Simulation summary

compound & system & theory & remark & log10 of the W(110)/Si$_3$N$_4$ uptake rate ratio at 150 °C & log10 of the W(110)/Si$_3$N$_4$ uptake rate ratio at 250 °C & log10 of the W(110)/Si$_3$N$_4$ uptake rate ratio at 350 °C \\
\hline
bare W(110) versus amorphous Si$_3$N$_4$ with 4.3 NH$_2$ and 4.3 NH per nm² & initial uptake of methoxo(methyl)bis(methylcyclopentadienyl)hafnium after the inhibitor 3-hexyne (100 Pa; a layer with a one-molecule gap in each cell wherever it stays), at 10 Pa precursor & transition-state theory on r2SCAN+rVV10 (no better than guessing on published processes) & this method missed its lab check on sticking probabilities; first steps on ideal surfaces, not a film's selectivity; one patch of a glass that a learned potential made; the slab has a lower form; this approach missed its lab check on selectivity; uptake on W(110) is rough & 0.9 & 0.9 & 0.9 \\